Simulation summary

When the band of the O-H stretch of OH bonded to Hf (the 2nd highest in wavenumber of 3 such; one mode per cell) at the reacting site before the step Hf-O-H* + ZnEt2 → Hf-O-ZnEt* + C2H6 (earlier: HfCl4 binds at O-H and loses Cl as HCl, then H2O replaces the grafted group's Cl with OH, releasing HCl (three times)) on α-cristobalite SiO2(101) with 4.9 single silanols per nm² (1.6 nm² cell) is calculated with rev-vdW-DF2 (remark: not checked against measurements), the infrared intensity (per cell, field normal to the surface) is 0.6 km/mol. We ran PBEsol on the band of the scissor of SiH2 bonded to two O (mixed with the bend of OH bonded to Ga and In; one mode per cell) at the reacting site after the step O-SiH2(NEt2)* + H2O → O-SiH2(OH)* + HNEt2 (earlier: SiH2(NEt2)2 binds at O-H and loses NEt2 as HNEt2) on InGaZnO4 (amorphous, surface OH: 6.9 nm⁻²) (1.2 nm² surface cell) (remark: not checked against measurements; one small patch, and a learned potential made the glass; the product may have lower forms) and found that its infrared intensity (per cell, field normal to the surface) is 2.0 km/mol. When the band of the O-H stretch of hydrogen-bonded OH bonded to two Al (one mode per cell) at the reacting site after the step O-H* + Ru(EtCp)2 → O-Ru(EtCp)* + EtCpH on surface-hydroxylated α-Al2O3(0001) with bridge-bonded OH at an areal density of 15.3 nm⁻² (1.4 nm² surface cell) is calculated with PBEsol (remark: not checked against measurements; the product may have lower forms), the infrared intensity (per cell, field normal to the surface) is 0.4 km/mol. We ran r²SCAN+rVV10 on the band of the Hf-O stretch of OH bonded to Hf and Mo (mixed with the skeletal bend at Mo bonded to Cl and four O; Hf-O stretch of O bonded to Hf and Mo; one mode per cell) at the reacting site after the step O-H* + MoO2Cl2 → O-MoO2Cl* + HCl on HfO2 (amorphous, surface OH: 6.7 nm⁻²) (1.2 nm² surface cell) (remark: not checked against measurements; one small patch, and a learned potential made the glass; the product may have lower forms; less sure, as it couples to atoms that were held) and found that its infrared intensity (per cell, field normal to the surface) is 0.6 km/mol. When the band of the bend of SiH bonded to two Ge and Si (mixed with the bend of SiH bonded to three Ge; the higher in wavenumber of 2 such; one mode per cell) at the reacting site before the step H* + H* → H2(g) (at neighbouring atoms of two dimers in one row (Si-H and Si-H)) on otherwise clean Si0.25Ge0.75(001)-2×1 (2.5 nm² surface cell) is calculated with rev-vdW-DF2 (remark: not checked against measurements), the infrared intensity (per cell, field normal to the surface) is 0.0 km/mol. When the band of the antisymmetric deformation of CH3 bonded to N (the lower in wavenumber of 2 such; one mode per cell) at the reacting site after the step Hf(NMe2)4 → Hf(NMe2)3* + NMe2* on Ru(0001), with a quarter layer of O in hcp hollows (2×2) (1.0 nm² cell) is calculated with PBEsol (remark: not checked against measurements; the product may have lower forms), the infrared intensity (per cell, field normal to the surface) is 0.4 km/mol. When the band of the in-plane vibration of H bonded to three Mo (mixed with the up-and-down vibration of H bonded to three Mo; the lower in wavenumber of 2 such; one mode per cell) at the reacting site before the step Et* + H* → C2H6 (earlier: C2H6 dissociates at a bond to H) on clean (110) surface of molybdenum (1.1 nm² surface cell) is calculated with PBEsol (remark: not checked against measurements), the infrared intensity (per cell, field normal to the surface) is 0.7 km/mol. We ran PBEsol on the band of the N-H stretch of weakly hydrogen-bonded NH bonded to three Al (one mode per cell) at the reacting site before the step N-H* + N-Hf(NH2)3* → (N)2Hf(NH2)2* + NH3 (earlier: HfCl4 binds at N-H and loses Cl as HCl, then NH3 replaces the grafted group's Cl with NH2, releasing HCl (three times)) on (NH2 + H)/AlN(10-10) at full coverage (one NH2 atop each surface Al, one H atop each surface N) (0.9 nm² surface cell) (remark: not checked against measurements; another conformer than in r2SCAN+rVV10) and found that its infrared intensity (per cell, field normal to the surface) is 15 km/mol.